Computed values

Task: estimate the PET-MAD-S 1.6 (machine-learned potential) result for molybdenum ruthenium platinum silicide (Mo2RuPtSi2) (Pmc21) ((1+1) SL).
Answer: bulk modulus 229 GPa

Q: What does PET-OMat-S (machine-learned potential) give for scandium indium telluride (ScInTe2) (P-3m1) ((1+1) SL)?
A: The bulk modulus is 32 GPa.